{"compound": "VZr2Hf3N6", "space_group": "P3m1", "system": "biaxially strained by +2% in the (0001) plane", "method": "hybrid DFT (HSE06)", "theoretical band gap Eg [eV]": 0.00}
{"compound": "Ni2AuAgIn2", "space_group": "Amm2", "method": "DFT (r2SCAN)", "theoretical band gap Eg [eV]": 0.00}
{"compound": "CH6N4O4", "space_group": "P21/c", "method": "DD-r2SCANH", "theoretical band gap Eg [eV]": 5.43}
{"compound": "Sn4Au2Pd", "space_group": "R-3m", "system": "same cell size and shape as PdAu2In4", "method": "DFT (r2SCAN)", "theoretical band gap Eg [eV]": 0.00}
{"compound": "La2Te2S", "space_group": "R-3m", "method": "r2SCAN+D4", "theoretical band gap Eg [eV]": 1.37}
{"compound": "iron disilicide", "space_group": "I4/mmm", "method": "r2SCAN+rVV10", "theoretical band gap Eg [eV]": 0.00, "measured": "FeSi2 (β, orthorhombic, Cmce): band gap 0.87 eV (298 K, direct)"}
{"compound": "Cd5HgSe3Te3", "space_group": "Pm", "method": "HSE12s", "theoretical band gap Eg [eV]": 0.85}
{"compound": "bismuth oxysulphide", "space_group": "Pnnm", "system": "biaxially strained by +0.5% in the (100) plane", "method": "r2SCANh", "theoretical band gap Eg [eV]": 1.74}
{"compound": "AgLi2AsSeS3", "space_group": "Cm", "system": "+2.4% biaxial (100) strain at constant perpendicular cell length", "method": "DFT-PBEsol", "theoretical band gap Eg [eV]": 1.04}
{"compound": "mercury difluoride", "space_group": "Pnma", "method": "DFT-PBEsol", "remark": "doubtful: two programs disagree under PBEsol", "theoretical band gap Eg [eV]": 0.61}
{"compound": "Pt2SnGeSe2", "space_group": "P21", "method": "DFT-PBEsol", "theoretical band gap Eg [eV]": 0.16}
{"compound": "GaAl3Mg2O8", "space_group": "R-3m", "method": "hybrid DFT (HSE06)", "theoretical band gap Eg [eV]": 6.36}
{"compound": "PdMg2Ba", "space_group": "Cmcm", "method": "hybrid DFT (HSE06)", "theoretical band gap Eg [eV]": 0.00}
{"compound": "MoWS3Te", "system": "2D sheet, strained +0.8% along both in-plane axes", "method": "HSE06@PBE", "theoretical band gap Eg [eV]": 1.72}
{"compound": "Mo2PbTl2O8", "space_group": "R-3m", "method": "DFT (r2SCAN)", "theoretical band gap Eg [eV]": 3.57}
{"compound": "Zn5Pb3S6Te2", "space_group": "P3m1", "system": "same cell size and shape as Cd3Zn5S6Te2", "method": "HISS+SOC", "theoretical band gap Eg [eV]": 1.10}
{"compound": "FeW2B2", "space_group": "P4/mbm", "system": "+0.5% uniaxial deformation along [001]", "method": "mBEEF", "theoretical band gap Eg [eV]": 0.00}
{"compound": "Ga5AsSb4", "space_group": "I-4", "method": "r2SCANh", "theoretical band gap Eg [eV]": 0.86, "measured": "GaAs0.2Sb0.8 (alloy, F-43m): band gap 0.68 eV (polycrystal, 300 K, optical)"}
{"compound": "MoTaCN", "space_group": "P3m1", "system": "biaxially strained by -0.5% in the (0001) plane", "method": "DFT-PBEsol", "theoretical band gap Eg [eV]": 0.00}
{"compound": "GaKBr6", "space_group": "P1", "system": "-1% uniaxial deformation along [001]", "method": "r2SCANh", "theoretical band gap Eg [eV]": 3.18}
{"compound": "AlInB2N4", "space_group": "I-42m", "method": "DFT (LDA)", "theoretical band gap Eg [eV]": 2.92}
{"compound": "Hg3S2Se", "space_group": "P63mc", "method": "B1WC", "theoretical band gap Eg [eV]": 0.00}
{"compound": "RbSeO2F", "space_group": "P21/m", "method": "DFT (r2SCAN)", "theoretical band gap Eg [eV]": 3.83}
{"compound": "PbCo2Fe", "space_group": "Fm-3m", "method": "BEEF-vdW", "theoretical band gap Eg [eV]": 0.00}